CaMg5Se6 (calcium magnesium selenide) (C2/m)
functional: PET-MAD-S 1.6 (machine-learned potential)
bulk modulus: 63 GPa

LaBiO2Se (P21/m)
functional: SevenNet-0 (machine-learned potential)
bulk modulus: 65 GPa

intermetallic Mg4RhAu2Ag (R-3m)
functional: GGA-PBEsol
bulk modulus: 96 GPa

Cu3GaAl2Se6 (C2)
functional: GGA-PBEsol
bulk modulus: 73 GPa

In2Al2Se3Te (Pm)
functional: MACE-MPA-0+D3(BJ) (machine-learned potential)
bulk modulus: 20 GPa

Cd3Zn3S2Te3Se (Pm)
functional: PET-OMAD-S (machine-learned potential)
bulk modulus: 51 GPa

ScPO3 (R3m)
functional: r²SCAN
bulk modulus: 95 GPa

intermetallic RuIrCo3 (Imm2)
functional: GGA-PBEsol
bulk modulus: 289 GPa

intermetallic RuFeRhGa (F-43m)
functional: GGA-PBEsol
bulk modulus: 234 GPa

intermetallic Sc2Co2Zn (Immm)
functional: GGA-PBEsol
bulk modulus: 124 GPa

intermetallic Ba2Pt5Au5 (Pmmm)
functional: HSE
bulk modulus: 123 GPa

SiCN2 (Pmn2_1)
functional: PET-MAD-S 1.6 (machine-learned potential)
bulk modulus: 207 GPa

intermetallic CoNiAg14 (Cmmm)
functional: EAM (force field)
bulk modulus: 112 GPa

LaNi4Si2 (lanthanum nickel silicide) (I4/mcm)
functional: PET-OMat-S (machine-learned potential)
bulk modulus: 144 GPa

Cd6S5Se (C222)
functional: HSE
bulk modulus: 58 GPa

CuTe2Se2 (C2/c)
functional: GGA-PBEsol
bulk modulus: 24 GPa

intermetallic Y3Ag2Al (P-3m1)
functional: GGA-PBEsol
bulk modulus: 73 GPa

NiPdAuZn (Pmmm)
functional: HISS
remark: doubtful: the cell isn't fully relaxed
bulk modulus: 143 GPa

Ti2Co2Cu (P4/mbm)
functional: GGA-PBEsol
bulk modulus: 177 GPa

Sn3Ge2 (R3m)
functional: PET-OMAD-S (machine-learned potential)
bulk modulus: 46 GPa

intermetallic Y3Ir2RhZn3 (P-62m)
functional: GGA-PBEsol
bulk modulus: 122 GPa

Cr8N (P42/mnm)
functional: GGA-PBEsol
bulk modulus: 283 GPa

intermetallic CrCo7Rh (Imm2)
functional: MACE-MPA-0 (machine-learned potential)
bulk modulus: 201 GPa

PbSnSSe (Cm)
functional: PET-OMat-S (machine-learned potential)
bulk modulus: 34 GPa

BaSr2Lu4O9 (barium strontium lutetium oxide) (R32)
functional: SevenNet-l3i5 (machine-learned potential)
bulk modulus: 113 GPa

ZrNbMo2Cr4C4 (I4mm)
functional: GGA-PBEsol
bulk modulus: 277 GPa

intermetallic Ti2Ta2Ru3Cu (R3m)
functional: GGA-PBEsol
bulk modulus: 232 GPa

KTl2TaSe4 (potassium thallium tantalum selenide) (I-42m)
functional: MACE-MPA-0 (machine-learned potential)
bulk modulus: 19 GPa

intermetallic MoRu4Al3 (I4/mmm)
functional: GGA-PBEsol
bulk modulus: 245 GPa

Cr4AuGeC2 (P-6m2)
functional: GGA-PBEsol
bulk modulus: 222 GPa

Sn2STe (Pmc2_1)
functional: GGA-PBEsol
bulk modulus: 33 GPa

MgZnS2 (magnesium zinc sulfide) (Cm)
functional: GGA-PBEsol
bulk modulus: 68 GPa